First-principles data

Sn2Ge3Te5 (space group Cm), (010) surface, 8.5 Å film by HISS (remark: doubtful: it includes the strain energy of another functional's geometry) → surface formation energy 0.18 J m⁻²
Cl4Cu2Zn(101) surface (space group I-42m, no. 121), 14.2 Å thin film by PBEsol+U (remark: doubtful: it includes the strain energy of another functional's geometry) → surface formation energy 0.11 J m⁻²
AgAu(11-20) surface (space group P-6m2, no. 187), 5.7 Å thin film by DFT-r2SCAN → surface formation energy 1.04 J m⁻²
Ti3GaC (space group P4/mbm), (100) surface, 8.7 Å film by DFT-r2SCAN → surface formation energy 2.38 J m⁻²
YNbSi (space group P4/nmm), (100) surface, 7.9 Å film by MACE-MPA-0 (machine-learned potential) → surface formation energy 1.56 J m⁻²
CaNbB4 (space group P6/mmm), (11-20) surface, 6.2 Å film by DFT-HSE06 (remark: doubtful: it includes the strain energy of another functional's geometry) → surface formation energy 2.73 J m⁻²
La4N2SSe2(010) surface (space group C2/m, no. 12), 4.0 Å thin film by GAM (remark: doubtful: it includes the strain energy of another functional's geometry) → surface formation energy 0.50 J m⁻²
PdPt2(110) surface (space group I4/mmm, no. 139), 5.9 Å thin film by DFT-PBEsol → surface formation energy 2.17 J m⁻²
PTeY2(11-20) surface (space group P63/mmc, no. 194), 6.1 Å thin film by DFT-HSE06 (remark: doubtful: it includes the strain energy of another functional's geometry) → surface formation energy 1.18 J m⁻²
CaCuLaNi(110) surface (space group Amm2, no. 38), 8.5 Å thin film by DFT-PBEsol → surface formation energy 0.88 J m⁻²
At3CsK2(10-10) surface (space group P-3m1, no. 164), 13.5 Å thin film by DFT-HSE06 → surface formation energy 0.22 J m⁻²
Al4CuNi(10-10) surface (space group P-3m1, no. 164), 7.3 Å thin film by MS0 (remark: doubtful: it includes the strain energy of another functional's geometry) → surface formation energy 1.14 J m⁻²
Ta5Mo4Pt (space group P4/mmm), (110) surface, 9.1 Å film by r2SCAN+SOC (remark: doubtful: it includes the strain energy of another functional's geometry) → surface formation energy 2.69 J m⁻²
Ca5Pd4Ag (space group P4/mmm), (110) surface, 9.9 Å film by optB88-vdW (remark: doubtful: it includes the strain energy of another functional's geometry) → surface formation energy 0.85 J m⁻²
AlNi4(001) surface (space group Imma, no. 74), 5.9 Å thin film by DFT-PBEsol → surface formation energy 2.43 J m⁻²
BaMg2AgGa (space group I4mm), (100) surface, 9.3 Å film by MACE-MPA-0 (machine-learned potential) → surface formation energy 0.62 J m⁻²